{"compound": "tetragonal Ag4O5Te", "space_group": "#87", "method": "r²SCAN", "pressure coefficient of the band gap dE_g/dP [meV/GPa]": -20.8, "theoretical V(dE_g/dV) [eV]": 1.79, "theoretical V(∂Eg^dir/∂V) [eV]": 0.47, "bulk modulus under hydrostatic loading [GPa]": 86.4}
{"compound": "NaTiP2O7", "space_group": "P21/c", "method": "r²SCAN+U", "pressure coefficient of the band gap dE_g/dP [meV/GPa]": 7.3, "theoretical V(dE_g/dV) [eV]": -0.47, "theoretical V(∂Eg^dir/∂V) [eV]": -0.83, "log-log slope of magnetic moment versus volume": 0.01, "bulk modulus under hydrostatic loading [GPa]": 65.2}
{"compound": "tetragonal cerium oxytelluride", "space_group": "#139", "method": "r²SCAN", "pressure coefficient of the band gap dE_g/dP [meV/GPa]": -55.2, "theoretical V(dE_g/dV) [eV]": 3.83, "theoretical V(∂Eg^dir/∂V) [eV]": 2.80, "log-log slope of magnetic moment versus volume": 0.09, "bulk modulus under hydrostatic loading [GPa]": 69.4}
{"compound": "monoclinic AsBaSe3", "space_group": "#14", "method": "r²SCAN+rVV10", "pressure coefficient of the band gap dE_g/dP [meV/GPa]": -12.4, "theoretical V(dE_g/dV) [eV]": 0.34, "bulk modulus under hydrostatic loading [GPa]": 27.3}
{"compound": "trigonal Ce2N2Se", "space_group": "#164", "method": "r²SCAN", "pressure coefficient of the band gap dE_g/dP [meV/GPa]": 1.4, "theoretical V(dE_g/dV) [eV]": -0.15, "theoretical V(∂Eg^dir/∂V) [eV]": -1.66, "bulk modulus under hydrostatic loading [GPa]": 113}
{"compound": "monoclinic magnesium tetrachloroaluminate", "space_group": "#15", "method": "r²SCAN+rVV10", "pressure coefficient of the band gap dE_g/dP [meV/GPa]": 13.5, "theoretical V(dE_g/dV) [eV]": -0.14, "theoretical V(∂Eg^dir/∂V) [eV]": 0.23, "bulk modulus under hydrostatic loading [GPa]": 10.7}
{"compound": "CuCrF5", "space_group": "C2/m", "method": "r²SCAN+U", "pressure coefficient of the band gap dE_g/dP [meV/GPa]": -4.8, "theoretical V(dE_g/dV) [eV]": 0.33, "theoretical V(∂Eg^dir/∂V) [eV]": 0.29, "log-log slope of magnetic moment versus volume": 0.07, "bulk modulus under hydrostatic loading [GPa]": 69.2}
{"compound": "triclinic C2H2CuN3", "space_group": "#2", "method": "r²SCAN+rVV10", "pressure coefficient of the band gap dE_g/dP [meV/GPa]": -33.8, "theoretical V(dE_g/dV) [eV]": 0.80, "theoretical V(∂Eg^dir/∂V) [eV]": 1.45, "bulk modulus under hydrostatic loading [GPa]": 23.6}